Compound & Symmetry & Functional & Formation energy of a 5 nm particle, from slabs that a learned potential relaxed and DFT didn't [eV per atom] \\
\hline
KBiO2 & C2/c & r²SCAN, with faces that a learned potential relaxed and DFT didn't & -1.432 \\
VO(OH) & I4/m & PBEsol, with faces that a learned potential relaxed and DFT didn't & -1.734 \\
Sr3IrO6 & Ia-3 & r²SCAN+rVV10, with faces that a learned potential relaxed and DFT didn't & -2.125 \\
LiRu2Cu & P-3m1 & r²SCAN+rVV10, with faces that a learned potential relaxed and DFT didn't & 0.290 \\
Gd3Cu2Al3O12 & Ia-3d & r²SCAN+U, with faces that a learned potential relaxed and DFT didn't & -2.696 \\
BaCuAu & P6_3/mmc & r²SCAN+rVV10, with faces that a learned potential relaxed and DFT didn't & -0.278 \\
K2Zn5Te6 & P-4m2 & r²SCAN+rVV10, with faces that a learned potential relaxed and DFT didn't & -0.581 \\